Simulation summary

CH$_{3}$CH(CH$_{3}$)OH(ads) on Ru(0001) at a preadsorbed DMBD coverage of 1.3 nm⁻², 1.59 nm² cell, dmbd: 2,3-dimethylbutadiene by rev-vdW-DF2 -> shortest bond from adsorbate O to surface Ru 2.29 Å, longest C-C bond length within the adsorbate 1.52 Å, C-O bond length within the adsorbate 1.47 Å